First-principles data

## heavily antimony-doped Si₃Ge (P-4m2) with 4.17% silicon-site substitution (1.5×10²¹ cm⁻³), ordered alloy, periodic array of neutral dopants, site beside 2 Si and 2 Ge, at the undoped r2SCAN lattice, site symmetry mm2, no spin-orbit coupling
HSE06 on r2SCAN geometries results
remark: this method missed its lab check; another form is close in energy, and other methods may prefer it; the sampled k-points may miss some valleys
Fermi level position with respect to the valence band edge (EF − Ev): 1.370 eV
electron Drude effective mass: 0.442 m₀
unscreened plasma energy ħω_p: 2.17 eV

## Si:Te (Fd-3m, [Te] = 9.2×10²⁰ cm⁻³, 1.85% of Si sites), periodic array of neutral dopants, at the undoped r2SCAN lattice, no spin-orbit coupling
r2SCAN results
remark: the same calculation in HSE06 missed its lab check
Fermi level position with respect to the valence band edge (EF − Ev): 1.074 eV
electron Drude effective mass: 0.408 m₀
unscreened plasma energy ħω_p: 2.49 eV

## InGaZnO₄ (R3m) containing 3.1×10²¹ cm⁻³ of Sn_Ga defects (25% of Ga sites), crystal with Ga and Zn in separate layers, periodic array of neutral dopants, at the undoped r2SCAN lattice, no spin-orbit coupling
HSE06 on r2SCAN geometries results
remark: this method missed its lab check; the Fermi level is uncertain
Fermi level position with respect to the valence band edge (EF − Ev): 4.397 eV
optical band gap widening: 1.408 eV

## arsenic-doped 4H-SiC (P6_3mc) containing 1.3×10²¹ cm⁻³ of substitutional As_Si (2.78% of that sublattice), periodic array of neutral dopants, site beside 4 C (quasi-cubic), at the undoped r2SCAN lattice, site symmetry 3m, no spin-orbit coupling
HSE06 on r2SCAN geometries results
remark: this method missed its lab check; another form is close in energy, and other methods may prefer it
Fermi level position with respect to the valence band edge (EF − Ev): 3.436 eV
electron Drude effective mass: 0.446 m₀
unscreened plasma energy ħω_p: 2.04 eV